Calculated properties

Within r²SCAN, GaAlBAs3 (P3m1) is found to have a cell volume per atom of 19.8 Å³ per atom.